Calculated properties

h-BN [P63/mmc], under +3% shear between [0001] and [1-100]; r²SCAN+rVV10; average nearest-neighbor distance ⟨d_NN⟩: 1.444 angstrom; shortest center-to-vertex distance in the N coordination polyhedron: 1.444 angstrom; distance from N to its farthest first-shell neighbor: 1.444 angstrom
tetragonal Hf5Pt3 [P-4m2], uniaxially strained by +3% along [001]; PET-MAD-S 1.6 (machine-learned potential) (remark: without LO-TO splitting); maximum zone-center phonon frequency (no LO-TO splitting): 228 cm^-1
rhombohedral Cd4STe4Zn [R3m]; DFT (LDA) (remark: doubtful: the gap is so narrow that the bands may be inverted); harmonic mean of the directional hole effective masses: 0.125 m0
monoclinic GaMgScSe2Te2 [C2]; PET-MAD-S 1.6 (machine-learned potential); E_f: -1.0 eV/atom
orthorhombic Mo2NiRh [Pmmm]; BEEF-vdW; lowest zone-centre optic mode frequency (negative when imaginary): 124.0 cm^-1
PbAl2S4 [I422]; PBEsol+SOC; harmonic mean of the directional hole effective masses: 1.010 m0; modulus of rigidity (Hill average): 23.93 GPa; E_Hill: 60.68 GPa; elastic constant C11: 62.49 GPa; elastic constant C12: 30.10 GPa
tetragonal AgCu2PSe4 [I-42m]; DFT (r2SCAN); a-axis length: 5.788 angstrom; unit-cell parameter c: 10.39 angstrom; D_calc: 5.551 g/cc; average nearest-neighbor distance ⟨d_NN⟩: 2.348 angstrom
orthorhombic AgCo2Zr2 [Immm]; EAM (force field) (remark: doubtful: it relaxed to a cell whose proportions differ from the given one's by over 8%; without LO-TO splitting); maximum zone-center phonon frequency (no LO-TO splitting): 301 cm^-1
BaAuGe3 [I4mm]; r²SCAN+SOC (remark: doubtful: it includes the strain energy of another functional's geometry); E_f: -0.5 eV/atom
YMnSi [P4/nmm]; DFT (LDA) (remark: doubtful: it includes the strain energy of another functional's geometry); E_f: -0.6 eV/atom
orthorhombic Al2AsIn2N3 [Pmm2]; BEEF-vdW; N(E) within ~0.2 eV of E_F: 0.122 states/eV per atom
cubic CoGaGeRu [F-43m]; OFR2; E_f: -0.2 eV/atom